Computed values

Compound  Symmetry  Theory  Result
Ba3CdNb2O9  P-3m1  r2SCAN meta-GGA  valence-band hole effective mass within the ab plane 1.4 m₀; mh* (∥ c) 1.5 m₀
orthorhombic CsMnPuS₃  #63  r2SCAN+rVV10  effective mass of holes in the a direction 0.45 m₀; mh* (∥ c) 3.6 m₀
Li3NiCoMnO6  C2  r2SCAN+U  m*h (∥ [101]) 2.7 m₀; effective mass of holes in the b direction 2.8 m₀; effective mass of holes in a direction inclined at 2° to [101̄] 24 m₀
tetragonal Rb₃Li₂GaMo₄O₁₆  #122  r2SCAN meta-GGA  valence-band hole effective mass within the ab plane 35 m₀